ωB97M-V//ωB97X-D3(BJ) predicts that the gas-phase addition of SiH2Cl2 to MoO2F2 to form MoO(SiH2ClO)ClF2 (remark: not checked against measurements) has an enthalpy of activation at 298 K (singlet pathway, from separated reactants) of 54.8 kJ mol⁻¹. r2SCAN meta-GGA predicts that an O atom (bonded to 2 In and 1 Ga; 3.78 Å from the defect) at an O vacancy (charge +2; the missing O was bonded to 2 In and 1 Ga; nearest metals In at 2.2 Å, Ga at 2.7 Å, Zn at 2.7 Å, In at 2.7 Å and Zn at 3.0 Å) in a-In–Ga–Zn–O with cation ratio In:Ga:Zn = 2:1:1 (remark: such values missed their lab check; a learned potential made the glass) has an electric quadrupole coupling constant C_Q of the O-17 nucleus of 6.06 MHz and an electric field gradient asymmetry parameter of 0.41. r2SCAN-D4//ωB97X-D3(BJ) gives gaseous CuI2 (name: copper diiodide) (remark: not checked against measurements; the double hybrid and the other functionals disagree; includes a large, rough spin-orbit shift; a ground state's spin is unsure) an adiabatic ionization energy of 8.86 eV. RPBE on r2SCAN+rVV10 geometries gives Al adatom on free-standing 1H-WS2 monolayer with a WS_6 vacancy, one W removed with all six nearest S (remark: the same calculation in r2SCAN+rVV10 missed its lab check; the empty opening is metastable) a maximum binding energy over all sites, relative to the free atom (positive = bound) of 6.59 eV and an energy change from an adatom on the pristine sheet to the most stable site of -6.09 eV. rev-vdW-DF2//r2SCAN+rVV10 predicts that SiH2Cl2 adsorption on NH2- and H-covered Si(100)-2×1, one NH2 and one H per dimer, all NH2 on the same side of the row (molecularly adsorbed at 0.85 per nm²) (remark: not checked against measurements; at best metastable, as a reacted form is lower in r2SCAN+rVV10) has an E_ad (negative values indicate attraction to the surface) of -0.47 eV. transition-state theory on rev-vdW-DF2//r2SCAN+rVV10 predicts that the reaction AlCH3(g) + NH2* → NH(AlH(CH3))* (insertion in a surface bond) at a surface Ga atom on H-passivated GaN(0001), except at the reaction site (θ_H = 0.75 ML, neighbouring Ga site occupied by H, cell area 1.05 nm²) (remark: not checked against measurements; a higher saddle may lie on the way; the surface rearranged as it relaxed) has a log10 of the rate constant in s⁻¹ from the adsorbed state at 700 °C of 4.1, a log10 of the rate constant in s⁻¹ from the adsorbed state at 900 °C of 5.6 and a log10 of the rate constant in s⁻¹ from the adsorbed state at 1100 °C of 6.7. PBE0-D3(BJ)//ωB97X-D3(BJ) gives the pre-reaction complex for the gas-phase abstraction reaction Ga(CH3)3 + OH → Ga(CH2)(CH3)2 + H2O (spin multiplicity 2) (remark: not checked against measurements) a relative enthalpy ΔH at 298 K (isolated reactants taken as zero) of -155.1 kJ mol⁻¹. r2SCAN on r2SCAN+rVV10 geometries gives a Ta atom (bonded to 5 Cl, and to O of the surface) of intact adsorbed TaCl5 on amorphous SiO2 with 4.1 Si-CH3 groups/nm² (areal coverage of 0.69 per square nanometer) (remark: one small patch, and a learned potential made the glass) a Bader atomic charge q(Ta) in the electronic ground state of 2.53 e, a Bader charge of Ta with the core hole (hole charge included) of 2.24 e and an adsorbate's uptake of Bader electrons in response to core ionisation (overstates the charge transfer) of 0.14. transition-state theory on ωB97M-V//r2SCAN+rVV10 predicts that the reaction O-H* + Si(nPr)(OMe)3 → O-Si(nPr)(OMe)2* + MeOH (Si(nPr)(OMe)3 = trimethoxy(propyl)silane) on amorphous WO3 with 4.1 × 10¹⁴ OH/cm² (model of W native oxide) (surface cell area 1.46 nm², p = 10 Pa) (remark: not checked against measurements; an upper limit; one patch of a glass that a learned potential made) has a k_B T² d ln k_des/dT for the gaseous product at 250 °C of 0.71 eV and a common logarithm of k_des in s⁻¹ for the volatile product at 250 °C of 10.7. r2SCAN with HSE06 band edges predicts that Al at an interstitial site in cubic Sc2O3 (space group Ia-3, No. 206) (remark: a lower state may be missing) has a maximum stable charge state of 3 e and a lower end of the stable charge-state range of 0.00 e. r2SCAN meta-GGA gives [100](011) slip in WSi2 (space group I4/mmm, No. 139) (glide-plane interlayer distance 1.00 Å, stretched 3% perpendicular to the slip plane, enthalpy at that constant normal stress) (remark: not checked against measurements) a γ_usf with in-plane atomic positions held fixed and relaxation along the plane normal of 1547 mJ/m², a fractional slip displacement at the energy maximum, relaxed only along the plane normal of 0.5 and a maximum restoring stress, relaxation along the plane normal only of 19.06 GPa. ωB97M-V/SMD//B3LYP-D4 with no outer waters gives the aqueous equilibrium [Zn(H2O)6]²⁺ + C4H4O4²⁻ ⇌ [Zn(C4H4O4)(H2O)5] + H2O (ligand, in any protonation state: succinate) (remark: this method missed its lab check; the method's mean absolute error on like measurements is 8.1 log units) a decadic logarithm of the complexation constant at 25 °C of 10.8 and a standard Gibbs free energy change for the reaction at 25 °C of -61.6 kJ mol⁻¹.